Simulation summary

[rev-vdW-DF2] dissociation of adsorbed IrF6 into adsorbed IrF5 and F on NH-precovered Ir(111) (3.9 NH per nm²), simulation cell of 1.03 nm² in the surface plane (remark: the layer has a lower arrangement that the search missed; the barrier may be far too high, as the path may not begin at the reactant's lowest pose; the search may have missed a lower arrangement of the layer): Ir-F bond length in the transition state (breaking bond) = 2.63 Å, magnitude of the imaginary frequency at the transition state in the rigid-slab approximation = 104 1/cm, net charge on the adsorbate at the saddle point (Bader partitioning) = -1.59 e, zero-point energy contribution to the forward activation barrier = -0.01 eV